PW91 predicts that a neutral Si-on-Hf antisite in HfSiO4 (I41/amd) (36-atom cell, from the pure elements) (remark: doubtful: it includes the strain energy of another functional's geometry) has a defect formation energy of 7.06 eV.
PET-OMat-S (machine-learned potential) gives V_{Fe}^0 in RuFeS4 (P2/m) (under +1.5% of biaxial strain in the (010) plane (on the ordered crystal's own axes), 24-atom cell, from the pure elements) a defect formation energy of 2.11 eV.
GGA-PBE predicts that P_{In}^0 (site 3 of 4) in In4Ga3P6As (Cm) (28-atom cell, from the pure elements) (remark: doubtful: it includes the strain energy of another functional's geometry) has a defect formation energy of 2.04 eV.
GGA-PBE predicts that V_{Ni}^0 (11-fold site) in Co3Ni3P4 (Pmm2) (30-atom cell, from the pure elements) has a defect formation energy of 1.17 eV.
TPSS predicts that V_{Al}^0 (next to 8 Al and 4 Ta) in TiTaAl6 (P4/mmm) (32-atom cell, from the pure elements) (remark: doubtful: it includes the strain energy of another functional's geometry) has a defect formation energy of 2.50 eV.
PET-OMat-S (machine-learned potential) gives V_{Ti}^0 in ordered Hf0.5Ti0.5W2 (F-43m) (24-atom cell, from the pure elements) a defect formation energy of 4.89 eV.
MACE-MPA-0 (machine-learned potential) predicts that a neutral Si vacancy in LaMnSi (P4/nmm) (24-atom cell, from the pure elements) has a defect formation energy of 3.03 eV.
PET-OMAD-S (machine-learned potential) gives V_{Nb}^0 in ordered Ta0.75Nb0.25C (P4/mmm) (32-atom cell, from the pure elements) a defect formation energy of 4.27 eV.
SevenNet-0 (machine-learned potential) predicts that S_{Pb}^0 (site 2 of 6) in Pb6SSe3Te2 (Pm) (24-atom cell, from the pure elements) has a defect formation energy of 1.66 eV.
GGA-PBE predicts that Al_{Ga}^0 in In2GaAlN4 (P3m1) (32-atom cell, from the pure elements) has a defect formation energy of -1.72 eV.
MS2 predicts that V_{W}^0 in TaWC (P3m1) (27-atom cell, from the pure elements) (remark: doubtful: it includes the strain energy of another functional's geometry) has a defect formation energy of 3.40 eV.
SevenNet-0 (machine-learned potential) predicts that V_{P}^0 (site 4 of 4) in TaNb6P7 (P-6m2) (42-atom cell, from the pure elements) has a defect formation energy of 2.79 eV.
DFT-LDA predicts that V_{Zr}^0 in ZrTe2 (P-3m1) (27-atom cell, Te-rich) has a defect formation energy of 1.75 eV.
DFT-LDA predicts that a neutral P interstitial in Ga4NP3 (P-4m2) (32-atom cell, from the pure elements) (remark: doubtful: it includes the strain energy of another functional's geometry) has a defect formation energy of 1.42 eV.
MACE-MPA-0 (machine-learned potential) gives a neutral Hf vacancy (next to 1 S and 5 Se) in a sheet of HfSSe (27-atom cell, from the pure elements) a defect formation energy of 6.18 eV.
DFT-LDA predicts that O_{i}^0 in CuIn2O4 (Fd-3m) (28-atom cell, from the pure elements) (remark: doubtful: it includes the strain energy of another functional's geometry) has a defect formation energy of 0.32 eV.
r²SCAN gives a neutral Ta vacancy in TaMoS3Se (P3m1) (24-atom cell, from the pure elements) (remark: doubtful: it includes the strain energy of another functional's geometry) a defect formation energy of 4.12 eV.
DFT-LDA predicts that V_{Cu}^0 (next to 9 Cu and 3 Pt) in PtCu4 (R-3m) (35-atom cell, Cu-rich) has a defect formation energy of 1.27 eV.
GGA-PBE gives V_{O}^0 (next to 2 Sb) in K3TaSb2O9 (P-3m1) (30-atom cell, from the pure elements) (remark: doubtful: it includes the strain energy of another functional's geometry) a defect formation energy of 2.27 eV.
GGA-PBEsol predicts that V_{I}^0 in vacancy-ordered double perovskite Rb2PtI6 (36-atom cell, from the pure elements) (remark: doubtful) has a defect formation energy of 1.10 eV.
MACE-MPA-0 (machine-learned potential) predicts that Si_{Co}^0 in fluorite-type CoSi2 (Fm-3m) (24-atom cell, Si-rich) has a defect formation energy of 1.46 eV.
GGA-PBEsol predicts that a neutral Ca-on-Sr antisite in SrCaSi (Pnma) (24-atom cell, from the pure elements) has a defect formation energy of 0.03 eV.
GGA-PBE gives V_{As}^0 (site 2 of 2) in TiP-type ZrAs (32-atom cell, As-rich) a defect formation energy of 3.65 eV.
DFT-LDA gives a neutral Al vacancy (5-fold site) in BaAl4 (I4/mmm) (under +1.5% of biaxial strain in the (001) plane, 25-atom cell, Al-rich) a defect formation energy of 1.40 eV.